{"formula": "AuKTe₂", "sg": "#127", "case": "(100) surface plane, film thickness 16.1 Å", "xc": "SCAN+rVV10", "calculated band gap [eV]": 1.1}
{"formula": "Ag₂BaGa₂Mg₂", "sg": "#166", "case": "(10-11) surface plane, film thickness 11.6 Å", "xc": "HISS", "E_vac − EF [eV]": 3.4}
{"formula": "CuAl2O4", "sg": "I41/amd", "case": "P substituting for Al, 1 in 8", "xc": "PBEsol", "unit cell dimension a [Å]": 5.702, "lattice constant c [Å]": 8.072, "avg. dopant–NN distance (6 neighbors) [Å]": 1.739, "change in cell volume per atom [%]": -0.474}
{"formula": "Ge₂NbSi₂Ti", "sg": "#5", "case": "(100) surface plane, film thickness 4.3 Å", "xc": "PBEsol", "mean density of states in a window of roughly ±0.2 eV centred on EF [states/eV per atom]": 0.516}